Computed values

HSE06 run on Ga₂In₃P₅ (Cm), Cd_{In} center (site 1 of 3), 1 in 9 (remark: doubtful: it includes the strain energy of another functional's geometry) finished: substitution energy = 1.45 eV
TM run on D019 SnNi₃, Ta_{Ni} center, 1 in 18 (remark: doubtful: it includes the strain energy of another functional's geometry) finished: substitution energy = 0.52 eV
PBEsol run on Zn₃Cd₃Se₂Te₄ (P3m1), Hg_{Cd} center (site 1 of 3), 1 in 12 finished: substitution energy = 0.58 eV
r²SCAN run on PdSrP (I4₁md), O_{P} center, 1 in 10 finished: substitution energy = -0.22 eV
PBEsol run on Zn₃Hf₃N (Fd3̄m), B_{N} center, 1 in 4 finished: substitution energy = 2.89 eV
HSE06 run on anti-CdI2-type Ta₂C, Ir_{Ta} center, 1 in 18 (remark: doubtful: it includes the strain energy of another functional's geometry) finished: substitution energy = 2.12 eV
HSE06 run on SrPdZnGa (R3m), La substituting for Sr, 1 in 8 finished: substitution energy = -0.39 eV
LDA run on Ir3Co4Ag (P2/m), Fe substituting for Co (site 1 of 3), 1 in 16 (remark: doubtful: it includes the strain energy of another functional's geometry) finished: substitution energy = -0.20 eV
r²SCAN+rVV10 run on YInO3 (P63cm), Ti substituting for In, 1 in 6 finished: substitution energy = -3.20 eV
HSE06 run on Zr₃Hf₄C₃N₄ (Cm), B_{C} center (site 2 of 3), 1 in 9 finished: substitution energy = 0.98 eV
PBEsol run on Ni3Pb2S2 (R-3m), Zn substituting for Ni, 1 in 12 (remark: doubtful) finished: substitution energy = 0.64 eV
PBEsol run on beta-TaNO (P21/c), Au substituting for Ta, 1 in 8 finished: substitution energy = 10.21 eV
HSE06 run on ScTe₂ (C2/m), In_{Sc} center, 1 in 10 (remark: doubtful: the cells may differ in a second way, such as a distortion that only some of them made, so their differences needn't come from the stated change) finished: substitution energy = 3.04 eV
r²SCAN+SOC run on Y₅Ge₆ (Cmmm), Sb_{Ge} center (9-fold site), 1 in 18 (remark: doubtful: it includes the strain energy of another functional's geometry) finished: substitution energy = 0.10 eV
rev-vdW-DF2 run on Sn₃TiS₄Te₄ (C2), Nb_{Sn} center (next to 2 S and 4 Te), 1 in 6 (remark: doubtful: it includes the strain energy of another functional's geometry) finished: substitution energy = -1.77 eV
r²SCAN+D3(BJ)-ATM run on CuPd₃Ba₈ (R3̄m), Li_{Pd} center, 1 in 6 (remark: doubtful: it includes the strain energy of another functional's geometry) finished: substitution energy = 2.03 eV
N12 run on hP12-WB₂, Au_{W} center, 1 in 16 (remark: doubtful: it includes the strain energy of another functional's geometry) finished: substitution energy = 3.89 eV
optB88-vdW run on Sn₃Hf₅ (P6₃/mcm), Nb_{Hf} center (8-fold site), 1 in 20 (remark: doubtful: it includes the strain energy of another functional's geometry) finished: substitution energy = 0.18 eV
r²SCAN run on GeS₂ (Fdd2), Mn_{Ge} center (site 1 of 2), 1 in 12 finished: substitution energy = 0.25 eV
r²SCAN run on fluorite CaF₂, Mn_{Ca} center, 1 in 8 finished: substitution energy = 4.25 eV
HSE06 run on ScGe2 (Cmcm), Ga substituting for Ge (next to 2 Ge and 6 Sc), 1 in 36 finished: substitution energy = 0.34 eV
SG4 run on wurtzite SiC, Br_{C} center, 1 in 36 finished: substitution energy = 7.26 eV
mBEEF run on AlB2-type ZrB2 (P6/mmm), Br substituting for B, 1 in 16 finished: substitution energy = 8.95 eV
PET-OMat-S (machine-learned potential) run on Al₃W (Pmm2), Ta_{W} center, 1 in 8 finished: substitution energy = -0.35 eV